First-principles data

OH⁻-mediated Ge–Si bond scission in the SiGe model cluster Ge(SiH<sub>3</sub>)<sub>2</sub>F-SiH<sub>3</sub> in water, 3 further explicit waters, etchant at 1 mol/L, associative path
functional: B3LYP-D4/C-PCM
remark: this method missed its lab check; ωB97M-V's barriers for Ge and SiGe are far above those from measured etch rates
Gibbs energy rise at 25 °C (between the two points that set ωB97M-V's barrier): 103.3 kJ/mol

ferroelectric lithium tantalate [R3c, rhombohedral], Pt at the Ta position, with the pure elements as reservoirs
functional: HSE06
remark: a hybrid suits this metal reservoir poorly; not checked against measurements
formation energy with Fermi level in mid gap: 9.40 eV
most stable charge with Fermi level in mid gap: -1 e
formation energy with Fermi level at valence band top (charge +3): 7.53 eV
formation energy with Fermi level at valence band top (charge +2): 8.11 eV
formation energy with Fermi level at valence band top (charge +1): 9.26 eV
formation energy with Fermi level at valence band top (charge 0): 10.60 eV

otherwise Cl-terminated Si(001)-2×1, band of the Si-H stretch of SiH bonded to three Si (one mode per cell) at the reacting site after the step H2Se(g) → SeH* + H* (at the two atoms of one dimer (bare Si and bare Si)), 2.4 nm² cell
functional: PBEsol
remark: not checked against measurements; the product may have lower forms
infrared intensity (per cell, field normal to the surface): 2.0 km/mol

the reaction AlCl3* + NiCl2* → AlCl4* + NiCl* on Al-terminated Ni2Al3(10-11)
functional: rev-vdW-DF2
remark: this method missed its lab check
activation barrier from the separately adsorbed reactants: 1.09 eV

baddeleyite-type hafnium oxide, F at the O position complexed with In at the Hf position, in its lowest form at each charge
functional: HSEsol
remark: the supercell may bias an open shell's anisotropy; not checked against measurements
slope of the formation energy with tensile biaxial strain in the (001) plane (charge +1, Fermi level at the valence band top): -41 meV/%
slope of the formation energy with tensile strain under uniaxial stress along [100] (charge +1, Fermi level at the valence band top): 0 meV/%

reaction Ru(cymene)(chd)* → Ru(cyclo[CH2CHCHCHCHCH])(cymene)* + H* on Ru(0001), chd: 1,3-cyclohexadiene, cymene: p-cymene
functional: harmonic transition-state theory on rev-vdW-DF2
remark: this method missed its lab check on barriers; an adsorbate's ring lies on the surface, and has nearly left its metal
log10 of the backward rate constant in s⁻¹ (300 °C, per site at unit coverages): -16.7

InGaZnO4 [P2/m], Os on Ga's site, Ga and Zn ordered in rows, charge 0, spin 3/2, about Cs symmetry, nucleus: Os with 5 O at 1.95 to 2.22 Å, part of the defect and with the most spin
functional: DD-PBE0 on HSE06 geometries
remark: transition-metal guests' couplings missed their lab check; much of the isotropic part may be the PAW potential's error; the PAW potential made test molecules' isotropic parts too large; the orbital term is left out, and may be large; the isotropic part lacks core polarization
isotropic ¹⁸⁹Os hyperfine coupling a: -37.6 MHz

amorphous Ga2O3, hydroxyl's O at interstitial H (charge +1)
functional: LAK with a full core hole on r2SCAN geometries
remark: such values missed their lab check; a learned potential made the glass; some sites include a lasting rearrangement of the glass
onset of the O K-edge absorption (where the cross-section reaches 0.25 Mb, with 1 eV broadening, calibrated to ZnO's measured peak, mean over 31 sites): 534.14 eV
onset of the O K-edge absorption (where the cross-section reaches 0.25 Mb, with 1 eV broadening, calibrated to ZnO's measured peak, lowest of 31 sites): 533.02 eV
onset of the O K-edge absorption (where the cross-section reaches 0.25 Mb, with 1 eV broadening, calibrated to ZnO's measured peak, highest of 31 sites): 534.60 eV
scatter (1σ) of the onset of the O K-edge absorption (over 31 sites): 0.34 eV
onset of the O K-edge absorption (where the cross-section reaches 0.25 Mb, with 1 eV broadening, calibrated to ZnO's measured peak, mean over the 26 sites where it's bonded to 2 Ga): 534.09 eV
onset of the O K-edge absorption (where the cross-section reaches 0.25 Mb, with 1 eV broadening, calibrated to ZnO's measured peak, mean over the 5 sites where it's bonded to 3 Ga): 534.36 eV